Q: What does a mean-field microkinetic model on r²SCAN+rVV10//rev-vdW-DF2 (worse than guessing on published processes) give for Co(CH₂CHCH₂)(CO)₃/SiH₄/H₂ thermal ALD of CoSi₂ (dosed in that order) on Si-terminated CoSi₂(111) (doses: 10 Pa for 2 s then 100 Pa for 10 s then 100 Pa for 10 s, with 5 s purges) (remark: this model missed its lab check; growth from the precursor alone may be false; the model has no sink for the precursor's carbon, so any that stays limits growth; unlimited, CVD-like growth from an endless supply of gas, with solid C favoured)?
A: The net Co atom uptake per ALD cycle at 400 °C is 7.3 atoms/nm² and the net Si atom uptake per ALD cycle at 400 °C is 14 atoms/nm².